Simulation summary

Q: What does r2SCAN meta-GGA give for TcTi$_{2}$O$_{6}$ [P2/m, no. 10]?
A: The volume is 10.7 A^3/atom.

Task: estimate the r²SCAN+rVV10 result for Si3As2S3 [C2].
Answer: mass per unit volume 3.16 g/cc, formation energy ΔE$_{cp}$ relative to the most competing phases 47 meV per atom and cohesive energy 4.15 eV atom⁻¹

Q: What does r²SCAN+U give for InFeCdO$_{4}$ [Imma, no. 74]?
A: The mass per unit volume is 6.39 g/cc and the formation energy ΔE$_{cp}$ relative to the most competing phases is 25 meV per atom.

Task: estimate the r2SCAN meta-GGA result for the (113) face of AuPd$_{6}$Fe [P4/mmm, no. 123].
Answer: workfunction 4.96 eV